| Formula | Space group | Case | Functional | Remark | Result |
|---|---|---|---|---|---|
| V₄Al₃(1 0 0) | I4/mmm, no. 139 | slab thickness = 4.7 Å | hybrid DFT (HSE06) | - | N(E) within ~0.2 eV of EF 0.437 states/eV per atom |
| B2 ruthenium monosilicide | - | manganese-for-ruthenium substitution, site fraction 1/16 | r²SCAN+rVV10 | - | N(E) within ~0.4 eV of EF 0.132 states/eV per atom |
| CaPd4P2 | P42/mnm | La substituting for Ca, 1 in 4 | DFT (PBEsol) | - | substitutional energy -0.69 eV |
| LuSbO4 | P4/nbm | - | DFT (PBEsol) | - | mh* (harmonic average over directions) 2.290 m_0; highest zone-center phonon frequency of the computed cell 730.5 cm^-1 |
| Ta3B2 | P4/mbm | Nb substituting for Ta (12-fold site), 1 in 24 | DFT (r2SCAN) | - | unit-cell edge length a 6.184 Å; cell length c 3.285 Å; average distance from the dopant site to its 12 nearest neighbors 2.711 Å; ΔV/V (per-atom volumes) 0.019 % |
| V₂SnO₆(11-20) | P-31m, no. 162 | slab thickness = 4.9 Å | hybrid DFT (HSE06) | - | theoretical lowest direct bandgap 2.533 eV; maximum atom-resolved spin moment 0.000 μ_B |
| Pd2Au2Cu | C2/m | - | DFT (PBEsol) | doubtful: the average over energy may be far from the value at the Fermi level itself, and can even change the other way | N(E) within ~0.4 eV of EF 0.528 states/eV per atom |
| NbVO₅(0 1 0) | P2₁/m, no. 11 | slab thickness = 7.4 Å | HISS | - | theoretical lowest direct bandgap 4.313 eV |
| Fr2Na3Br5 | C2/m | (010) surface, 9.3 Å film | HSE12 | - | E_vac − E_VBM 6.89 eV |
| Zr3Pt2Ni | P21/m | - | DFT (PBEsol) | - | mean bond length at the Zr site for 11-fold coordination 3.005 Å |
| BiS2 | C2/m | - | r²SCAN+D3(BJ) | - | mean atomic volume 24.0 Å3/atom |
| BaMgCu₂ | P6₃/mmc, no. 194 | manganese-for-copper substitution, site fraction 1/16 | DFT (PBEsol) | - | N(E) within ~0.4 eV of EF 0.583 states/eV per atom; spin polarisation in the vicinity of the Fermi level -12.11 %; maximum atom-resolved spin moment 3.755 μ_B |
| Au₂Zn₂In | P4/mbm, no. 127 | - | hybrid DFT (HSE06) | - | theoretical bandgap energy 0.00 eV |
| Pd₃Rh₄PtAg₄ | Cm, no. 8 | - | BEEF-vdW | - | ΔHf 0.12 eV/atom |
| LaAg₃Zn₂(10-10) | P6₃/mmc, no. 194 | slab thickness = 11.8 Å | vdW-DF-C09 | doubtful: it includes the strain energy of another functional's geometry | surface energy 1.50 J/m² |
| Zn₂SnSe₂S₂ | P2, no. 3 | - | revTPSS | - | strong-absorption onset (α = 10 μm⁻¹) 2.295 eV; reflectance at 589 nm 26.54 %; index of refraction n for 589 nm light 3.082; imaginary part of the refractive index at 589 nm 0.344; index of refraction n for 193 nm light 2.249; imaginary part of the refractive index at 193 nm 2.060 |